{"compound": "amorphous Al2O3 with 7.2 F per nm²", "system": "S atom (bonded to H and C, and to Al of the surface) of intact adsorbed EtSH, coverage 0.90 per nm²", "method": "r2SCAN ΔSCF on r2SCAN+rVV10 geometries", "remark": "its lab check passed, but had no case like this; one small patch, and a learned potential made the glass; the surface is metastable, as it has a lower form; a bond of the surface opens", "core-level S 2p3/2 binding energy (from the vacuum level of the adsorbate-free surface, calibrated to one measured line) [eV]": 170.52}
{"compound": "O-covered Mo(110) (0.50 ML, threefold sites, 2×1)", "system": "S atom (in C6H13S; bonded to C, and to 3 Mo of the surface) of reacted HexSH (split into C6H13S (on Mo) and H (on Mo)), coverage 0.89 per nm²", "method": "PBEsol ΔSCF on r2SCAN+rVV10 geometries", "remark": "its lab check passed, but had no case like this; other products may be lower", "core-level S 2p3/2 binding energy (from the Fermi level, calibrated to one measured line) [eV]": 162.41}
{"compound": "clean monoclinic HfO₂(-111) surface", "system": "S atom (bonded to 2 H, and to Hf of the surface; donating an H bond to O) of intact adsorbed H2S, coverage 0.76 per nm²", "method": "r2SCAN ΔSCF on r2SCAN+rVV10 geometries", "remark": "its lab check passed, but had no case like this; at best metastable, as a reacted form is lower", "core-level S 2p3/2 binding energy (from the vacuum level of the adsorbate-free surface, calibrated to one measured line) [eV]": 168.83}
{"compound": "bare Cu(111)", "system": "S atom (in OS; bonded to O, and to 2 Cu of the surface) of reacted SOCl2 (split into OS (on Cu) and 2 × Cl (on Cu)), coverage 1.14 per nm²", "method": "r2SCAN ΔSCF on r2SCAN+rVV10 geometries", "remark": "other products may be lower", "core-level S 2p3/2 binding energy (from the Fermi level, calibrated to one measured line) [eV]": 162.19}